At the MACE-MPA-0 (machine-learned potential) level, CdAlInO4 (space group Imma) shows a formation energy per atom of -2.06 eV/atom.
At the DFT-r2SCAN level, beta-Ge3N4 (space group P63/m) shows a formation energy per atom of -0.16 eV/atom. Measurements on Ge3N4 (phase not stated) find a formation enthalpy of -15.1 kcal/mol (298 K).
At the PBE+D3(BJ) level, a sheet of 4Hc-tantalum diselenide (layer number N = 1) shows a formation energy per atom of -0.69 eV/atom.
At the DFT (LDA) level, fluorite-type titanium hydride (remark: doubtful: it includes the strain energy of another functional's geometry) shows a formation energy per atom of -0.69 eV/atom. As measured, it has a formation enthalpy of -144 kJ/mol (cubic, 298 K).
According to revPBE, Ga2Li3 (space group R-3m, rhombohedral) has a formation energy per atom of -0.32 eV/atom.
According to PET-MAD-S 1.6 (machine-learned potential), Cu3ZnPd2 (space group P-3m1) has a formation energy per atom of -0.18 eV/atom.
At the SevenNet-0+D3(BJ) (machine-learned potential) level, a sheet of gamma-GaSe (space group R3m) (1 layer) shows a formation energy per atom of -0.52 eV/atom.
At the DFT-PBEsol level, LaNi2P2 (space group I4/mmm, tetragonal) (remark: doubtful: it includes the strain energy of another functional's geometry) shows a formation energy per atom of -1.07 eV/atom.
According to PET-OMAD-S (machine-learned potential), B6HfY2 (space group R-3m, rhombohedral) has a formation energy per atom of -0.75 eV/atom.
At the TPSS level, IrSi4Ti3 (space group Pm, monoclinic) (remark: doubtful: it includes the strain energy of another functional's geometry) shows a formation energy per atom of -0.68 eV/atom.
At the DFT-PBE level, Cd3Mg2SSe5Zn (space group P3m1, trigonal) shows a formation energy per atom of -0.83 eV/atom.
At the DFT-PBEsol level, AlAsInP (space group I2_12_12_1, orthorhombic) shows a formation energy per atom of -0.35 eV/atom.
At the DFT-PBE level, HfN4SiZr (space group I2_12_12_1, orthorhombic) shows a formation energy per atom of -1.44 eV/atom.
At the PET-OMat-S (machine-learned potential) level, a sheet of MoS4Ti (space group Pm, monoclinic) (layer number N = 1) (remark: doubtful: it includes the strain energy of another functional's geometry) shows a formation energy per atom of -0.96 eV/atom.
At the DFT-PBE level, AlInO4Zn (space group R3m, rhombohedral) shows a formation energy per atom of -2.01 eV/atom.
At the MACE-MPA-0+D3(BJ) (machine-learned potential) level, Lu4SO5 (space group C2) shows a formation energy per atom of -3.54 eV/atom.
At the PET-OMAD-S+D3(BJ) (machine-learned potential) level, a sheet of In4SSe2Te (space group Cm, monoclinic) (layer number N = 1) shows a formation energy per atom of -0.29 eV/atom.
At the SCAN level, O7TaY3 (space group Cmcm, orthorhombic) (remark: doubtful: it includes the strain energy of another functional's geometry) shows a formation energy per atom of -3.79 eV/atom.
At the MACE-MPA-0 (machine-learned potential) level, GeO4Sn (space group Cmmm, orthorhombic) shows a formation energy per atom of -1.76 eV/atom.
According to DFT-PBEsol, CdMg3S3Se (space group Pmm2, orthorhombic) has a formation energy per atom of -1.18 eV/atom.
At the DFT-r2SCAN level, AuCuSn8 (space group C222, orthorhombic) (remark: doubtful: it includes the strain energy of another functional's geometry) shows a formation energy per atom of 0.09 eV/atom.
According to DFT-r2SCAN, tantalum pentoxide (space group Pmmn, orthorhombic) has a formation energy per atom of -3.07 eV/atom. Experiment gives Ta2O5 (β, orthorhombic) a formation enthalpy of -2047.3 kJ/mol.
At the DFT (LDA) level, cubic double perovskite Ba2O6ScTa shows a formation energy per atom of -3.74 eV/atom.
At the MACE-MPA-0 (machine-learned potential) level, YLaSiGeO7 (space group P1) shows a formation energy per atom of -3.07 eV/atom.
At the DFT (LDA) level, AgSbTeSe (space group I-4m2) (remark: doubtful: it includes the strain energy of another functional's geometry) shows a formation energy per atom of -0.02 eV/atom.
According to vdW-DF2, GeHf2O8Si (space group Pm, monoclinic) has a formation energy per atom of -2.87 eV/atom.
According to DFT (LDA), Ge11Si4Sn (space group Pm, monoclinic) has a formation energy per atom of 0.04 eV/atom.
At the DFT-PBEsol level, GaInN2 (space group P3m1, trigonal) shows a formation energy per atom of -0.25 eV/atom.
At the PBE+D3(BJ) level, SeTeTi (space group R3m, rhombohedral) shows a formation energy per atom of -0.79 eV/atom.
According to DFT-PBEsol, Ga4Al3BN4As4 (space group P3m1) has a formation energy per atom of -0.23 eV/atom.
According to DFT-r2SCAN, Co2NbNi (space group P4/mmm, tetragonal) (remark: doubtful: it includes the strain energy of another functional's geometry) has a formation energy per atom of -0.08 eV/atom.
According to PET-OMAD-S (machine-learned potential), Ga4NP3 (space group P-43m, cubic) has a formation energy per atom of -0.32 eV/atom.